Simulation summary

At the MACE-MPA-0 (machine-learned potential) level, YAlN₂ in P4/mmm shows a volume per atom of 12 Å³ per atom.
At the rev-vdW-DF2 level, PbSiSb₂ in R3m shows a lattice parameter along the a axis of 4.160 Å, a c-axis lattice parameter of 28.12 Å, a crystallographic density D_x of 5.660 g/cm³ and an average nearest-neighbour interatomic distance of 2.700 Å.